Computed values

At the harmonic transition-state theory on RPBE//rev-vdW-DF2 level, the reaction Me-amd* + O* → CH3NC(CH3)NCH2* + OH* on Rh(111) (Me-amd: N,N'-dimethylacetamidinate) shows a log10 of the forward rate constant in s⁻¹ (200 °C, per site at unit coverages) of -0.9, a log10 of the forward rate constant in s⁻¹ (300 °C, per site at unit coverages) of 1.5, a log10 of the forward rate constant in s⁻¹ (400 °C, per site at unit coverages) of 3.2 and a log10 of the backward rate constant in s⁻¹ (300 °C, per site at unit coverages) of 2.8.
At the harmonic transition-state theory on r2SCAN+rVV10//rev-vdW-DF2 level, CH$_{3}$CC(O)CCHCHC* dissociation to CH$_{2}$CC(O)CCHCHC* + H* at the (111) surface of iridium (remark: the same calculation in rev-vdW-DF2 missed its lab check on barriers) shows a log10 of the forward rate constant in s⁻¹ (200 °C) of 10.0, a log10 of the forward rate constant in s⁻¹ (300 °C) of 10.6, a log10 of the forward rate constant in s⁻¹ (400 °C) of 11.0 and a log10 of the backward rate constant in s⁻¹ (300 °C, per site at unit coverages) of 7.6.
According to harmonic transition-state theory on RPBE//rev-vdW-DF2, CHCHCHC* dissociation to CCHCHC* + H* at the (0001) surface of cobalt has a log10 of the forward rate constant in s⁻¹ (200 °C) of 9.1, a log10 of the forward rate constant in s⁻¹ (300 °C) of 9.9, a log10 of the forward rate constant in s⁻¹ (400 °C) of 10.4 and a log10 of the backward rate constant in s⁻¹ (300 °C, per site at unit coverages) of 8.9.
At the harmonic transition-state theory on optB88-vdW//rev-vdW-DF2 level, the reaction CH3CHNHCH3* → CH3CNHCH3* + H* on Ru(10-15) (remark: the same calculation in rev-vdW-DF2 missed its lab check on barriers) shows a log10 of the forward rate constant in s⁻¹ (200 °C) of 7.8, a log10 of the forward rate constant in s⁻¹ (300 °C) of 8.8, a log10 of the forward rate constant in s⁻¹ (400 °C) of 9.5 and a log10 of the backward rate constant in s⁻¹ (300 °C, per site at unit coverages) of 6.9.
At the harmonic transition-state theory on optB88-vdW//rev-vdW-DF2 level, the surface reaction N$_{2}$H$_{4}$* + I* ⟶ NH$_{2}$NH* + HI* on the Mo(321) slab (remark: the same calculation in rev-vdW-DF2 missed its lab check on barriers) shows a log10 of the forward rate constant in s⁻¹ (200 °C, per site at unit coverages) of -3.7, a log10 of the forward rate constant in s⁻¹ (300 °C, per site at unit coverages) of -0.7, a log10 of the forward rate constant in s⁻¹ (400 °C, per site at unit coverages) of 1.3 and a log10 of the backward rate constant in s⁻¹ (300 °C, per site at unit coverages) of 9.8.
At the harmonic transition-state theory on r2SCAN+rVV10//rev-vdW-DF2 level, the reaction cyclo[C(CCH)CCHCHCH]* → cyclo[C(CC)CCHCHCH]* + H* on Al/Ni-terminated NiAl(110) (remark: the same calculation in rev-vdW-DF2 missed its lab check on barriers) shows a log10 of the forward rate constant in s⁻¹ (200 °C) of 3.2, a log10 of the forward rate constant in s⁻¹ (300 °C) of 5.0, a log10 of the forward rate constant in s⁻¹ (400 °C) of 6.2 and a log10 of the backward rate constant in s⁻¹ (300 °C, per site at unit coverages) of 5.5.